Simulation summary

Ba5Ga2Bi5 (C2/m), (110) surface, 4.5 Å film
functional: PBEsol
density of states N(E) averaged over approximately E<sub>F</sub> ± 0.2 eV: 0.321 states/eV per atom

cubic TiNiZnIn (F-43m)
functional: HSE06
density of states N(E) averaged over approximately E<sub>F</sub> ± 0.2 eV: 0.378 states/eV per atom
average electron speed at the Fermi level: 5.682 10⁵ m/s